* SrYMg₄Pt₂ [Amm2, no. 38], [100] axis strained by +2%, remaining dimensions unchanged: MACE-MPA-0 (machine-learned potential) total energy per atom referenced to zero strain 2.297 meV per atom, σ (uniaxial, tension positive) 1.560 GPa
* Ta2N [P-31m], -0.75% biaxial strain in the (0001) plane: PET-OMat-S (machine-learned potential) total energy per atom referenced to zero strain 2.030 meV per atom, mean biaxial stress (tension positive) -3.253 GPa
* AlGaS₂Te [Pmm2, no. 25], [100], [001] shear strain component = +1.5%: SevenNet-l3i5+D3(BJ) (machine-learned potential) total energy per atom referenced to zero strain 0.329 meV per atom, τ_shear 0.281 GPa
* CuNbO₃ [C2/m, no. 12], uniaxial strain ∥ [100]: +4.5%: SevenNet-0 (machine-learned potential) total energy per atom referenced to zero strain 4.666 meV per atom, σ (uniaxial, tension positive) 2.396 GPa
* Co₂Al₅ [P6₃/mmc, no. 194], (11-20) in-plane biaxial strain of -0.8%: EAM (force field) (remark: doubtful: the cells may differ in a second way, such as a distortion that only some of them made, so their differences needn't come from the stated change) total energy per atom referenced to zero strain -11.23 meV per atom, mean biaxial stress (tension positive) -0.006 GPa
* Au₃AgIn₃Sb₂ [I-4m2, no. 119], (110) in-plane biaxial strain of -3%: hybrid DFT (HSE06) (remark: doubtful) total energy per atom referenced to zero strain 9.354 meV per atom
* Mn₃Fe₃PtCo [P4mm, no. 99], (001)-plane biaxial strain: +1.5%, cell clamped out of plane: SevenNet-l3i5 (machine-learned potential) total energy per atom referenced to zero strain 7.549 meV per atom, mean biaxial stress (tension positive) 6.586 GPa
* Co₄Ni₄N [I4/mmm, no. 139], uniaxial strain ∥ [001]: +3.6%: hybrid DFT (HSE06) (remark: doubtful) total energy per atom referenced to zero strain 8.843 meV per atom, σ (uniaxial, tension positive) 7.347 GPa
* SiO2 [Ia-3d], -0.75% biaxial strain in the (111) plane: PET-OMAD-S (machine-learned potential) total energy per atom referenced to zero strain 0.658 meV per atom, mean biaxial stress (tension positive) -0.762 GPa
* CdAl₂O₄ [Imma, no. 74], (001) in-plane biaxial strain of +3%: MACE-MPA-0 (machine-learned potential) total energy per atom referenced to zero strain 13.72 meV per atom, mean biaxial stress (tension positive) 6.390 GPa
* BeO [P42/mnm], -0.5% biaxial strain in the (001) plane: Tersoff (force field) total energy per atom referenced to zero strain 0.750 meV per atom, mean biaxial stress (tension positive) -3.001 GPa
* ScGa₂AlN₄ [Pm, no. 6], [100], [010] shear strain component = +4.5%: DFT-PBEsol total energy per atom referenced to zero strain 5.721 meV per atom, τ_shear 3.429 GPa
* CuAuInAlTe₄ [I-4, no. 82], (110)-plane biaxial strain: +1.6%, cell clamped out of plane: PET-OMAD-S (machine-learned potential) total energy per atom referenced to zero strain 5.435 meV per atom, mean biaxial stress (tension positive) 1.771 GPa
* Heusler MnCo₂Ge, (001) in-plane biaxial strain of +3%: hybrid DFT (HSE06) (remark: doubtful) total energy per atom referenced to zero strain 2.271 meV per atom, mean biaxial stress (tension positive) 2.376 GPa
* Rb₂K₂AuBr₂Cl [P2/m, no. 10], (001) in-plane biaxial strain of +1.2%: DFT (r2SCAN) total energy per atom referenced to zero strain 0.544 meV per atom, mean biaxial stress (tension positive) 0.215 GPa
* Ce₃Ni₂B₂N₃ [I4/mmm, no. 139], (001) in-plane biaxial strain of -0.5%: PET-OMat-S (machine-learned potential) total energy per atom referenced to zero strain 0.598 meV per atom, mean biaxial stress (tension positive) -1.501 GPa
* TiNbMo₁₄ [Cmmm, no. 65], [001] axis strained by +3%, remaining dimensions unchanged: DFT-PBEsol (remark: doubtful) total energy per atom referenced to zero strain 16.39 meV per atom
* Au3TaTe4 [P-42m], +1% biaxial strain in the (001) plane: MACE-MPA-0 (machine-learned potential) (remark: doubtful: it relaxed to a cell whose proportions differ from the given one's by over 8%) total energy per atom referenced to zero strain 0.724 meV per atom, mean biaxial stress (tension positive) 0.370 GPa
* V₂CoIrSi₂ [P-4m2, no. 115], uniaxial strain ∥ [110]: -2%: DFT-PBEsol total energy per atom referenced to zero strain 3.796 meV per atom, σ (uniaxial, tension positive) -4.257 GPa
* TaNb₁₀ [C2/m, no. 12], (001) in-plane biaxial strain of +1.5%: PET-OMat-S (machine-learned potential) total energy per atom referenced to zero strain 2.505 meV per atom, mean biaxial stress (tension positive) 1.698 GPa
* Rb₃Cs₃Cd₆AsP₅ [P31m, no. 157], uniaxial strain ∥ [1-100]: -1.5%: DFT (r2SCAN) total energy per atom referenced to zero strain 1.806 meV per atom, σ (uniaxial, tension positive) -1.132 GPa
* rock-salt TbTe, (110) in-plane biaxial strain of -1%: MACE-MPA-0 (machine-learned potential) total energy per atom referenced to zero strain 1.714 meV per atom, mean biaxial stress (tension positive) -0.948 GPa
* TiFe₄Ir [F-43m, no. 216], uniaxial strain ∥ [001]: +1.2%: rVV10 total energy per atom referenced to zero strain 1.085 meV per atom, σ (uniaxial, tension positive) 2.260 GPa
* SnSiO4 [P312], +3% biaxial strain in the (0001) plane, other dimensions held: DFT-PBEsol total energy per atom referenced to zero strain 17.59 meV per atom, mean biaxial stress (tension positive) 4.785 GPa
* Sc2Ni4AlSi3 [P-4m2], +1.12% shear strain between [110] and [001]: PET-MAD-S 1.6 (machine-learned potential) total energy per atom referenced to zero strain 0.322 meV per atom, τ_shear 0.727 GPa
* NiAg₂CuO₄ [P2/m, no. 10], (001) in-plane biaxial strain of -1%: CHGNet 0.3.0 (machine-learned potential) total energy per atom referenced to zero strain 0.857 meV per atom, mean biaxial stress (tension positive) -1.116 GPa
* NaCaIrH₆ [P4/nmm, no. 129], (001) in-plane biaxial strain of -0.8%: DFT (r2SCAN) total energy per atom referenced to zero strain 0.492 meV per atom, mean biaxial stress (tension positive) -0.765 GPa
* Zr₂TaNbGe₂ [Immm, no. 71], (001)-plane biaxial strain: +2.4%, cell clamped out of plane: DFT (r2SCAN) total energy per atom referenced to zero strain 22.85 meV per atom, mean biaxial stress (tension positive) 7.838 GPa
* Co5Al4 [I4/mmm], -1.5% biaxial strain in the (001) plane: DFT-PBEsol total energy per atom referenced to zero strain 4.365 meV per atom, mean biaxial stress (tension positive) -3.678 GPa
* C5H4F2OS2 [C2/c], +0.5% biaxial strain in the (100) plane: r2SCAN+D3(BJ) total energy per atom referenced to zero strain 0.056 meV per atom, mean biaxial stress (tension positive) 0.158 GPa
* NbRu₃ [I4/mmm, no. 139], [001] axis strained by -3.6%, remaining dimensions unchanged: SevenNet-l3i5 (machine-learned potential) total energy per atom referenced to zero strain 18.48 meV per atom, σ (uniaxial, tension positive) -11.38 GPa
* GeS₂ [P4₂/nmc, no. 137], uniaxial strain ∥ [001]: +2%: rVV10 total energy per atom referenced to zero strain 0.590 meV per atom, σ (uniaxial, tension positive) 0.511 GPa